Crystal  Space group  Case  Functional  Result
GeSiC  P3m1, no. 156  at 1.5 gigapascals  hybrid DFT (HSE06)  density of states N(E) averaged over approximately EF ± 0.2 eV 0.152 states/eV per atom
C15 NbCo2  -  ε_[111] = +3%, uniaxial  r²SCAN+SOC  density of states N(E) averaged over approximately EF ± 0.2 eV 1.504 states/eV per atom; strain energy Es 11.59 meV per atom; longitudinal stress in uniaxial tension (+) or compression (−) 9.593 GPa
Sc3Co2Ga  P4/mmm, no. 123  ε_[001] = -2.4%, uniaxial  DFT (r2SCAN)  density of states N(E) averaged over approximately EF ± 0.2 eV 0.406 states/eV per atom; DOS spin polarization near EF 39.20 %; highest spin magnetic moment among all atomic sites 1.336 μB; longitudinal stress in uniaxial tension (+) or compression (−) -2.575 GPa
Zr2SSe2Te  P3m1, no. 156  keeping the Ge2SSe2Te lattice  DFT (r2SCAN)  density of states N(E) averaged over approximately EF ± 0.2 eV 0.242 states/eV per atom
Nb2VMo  P4/mmm, no. 123  -  DFT (r2SCAN)  density of states N(E) averaged over approximately EF ± 0.2 eV 1.184 states/eV per atom; ⟨vF⟩ 4.677 10⁵ m/s; orientationally averaged unscreened plasma frequency 7.551 eV; free-carrier plasma energy in the ab plane 7.498 eV; bare c-axis plasma frequency ωp,c 7.654 eV; ⟨ρλ⟩ (orientational average) 5.040 10⁻¹⁶ Ω m²
Cu4ZnAl  C2/m, no. 12  (100) biaxial strain, ε = +1.5%  hybrid DFT (HSE06)  density of states N(E) averaged over approximately EF ± 0.2 eV 0.218 states/eV per atom; strain energy Es 3.944 meV per atom; average in-plane normal stress (+ tensile, − compressive) 3.132 GPa
TiCu2Al  Fm-3m, no. 225  (110) biaxial strain, ε = +2%  DFT (LDA)  density of states N(E) averaged over approximately EF ± 0.2 eV 0.430 states/eV per atom; ⟨vF⟩ 4.864 10⁵ m/s; strain energy Es 9.241 meV per atom; average in-plane normal stress (+ tensile, − compressive) 5.618 GPa
Co2Al3  P-3m1, no. 164  -  optB88-vdW  density of states N(E) averaged over approximately EF ± 0.2 eV 0.799 states/eV per atom; Voigt–Reuss–Hill shear modulus 77.50 GPa; VRH Young's modulus 196.3 GPa; single-crystal elastic constant C11 239.9 GPa; single-crystal elastic constant C12 99.10 GPa; single-crystal elastic constant C13 73.87 GPa